- BaSi4 (space group I4/mmm): DFT (PBEsol) calculated E_gap 0.00 eV